Computed values

When GaCu2Sc2 [Immm, #71] is calculated with r2SCAN, the mean Bader atomic volume of scandium is 12.2 Å^3, the mean Bader atomic volume of copper is 19.2 Å^3 and the mean Bader atomic volume of gallium is 21.4 Å^3.
We ran r2SCAN on Ga4Sc4La3 [Immm, #71] and found that its density of electronic states at ε_F is 0.64 per eV per atom.
When Pt2Mg2Ge [C2/c, #15] is calculated with r2SCAN, the lightness (L*) is 78, the CIELAB a* is 2, the CIELAB yellow-blue coordinate b* is 4 and the C* is 5.
We ran r2SCAN+U on Ni17O32As6 [P2/m, #10] and found that its volume per atom is 10 Å³ per atom.